DFT results

formula & space group & system & functional & result \\
\hline
SrRh2Zn2 & I4/mmm & neutral Rh vacancy (4-fold site), 30-atom cell & DFT (r2SCAN) & mean radial displacement of the defect's first coordination shell (positive outward) -0.057 Å; maximum atomic displacement in the host lattice 0.078 Å \\
RbVN2 & I-42d & - & vdW-DF-cx & conduction-band effective mass 0.36 mₑ \\
InB4N4P & R3m & As substituting for P, 14.3% As & hybrid DFT (HSE06) & DOS within ~0.4 eV of E_F 0.107 states/eV per atom \\
MgS2 & R-3m & (11-20) surface, 9.8 Å film & HSE06@PBE & calculated VBM–CBM gap 2.11 eV \\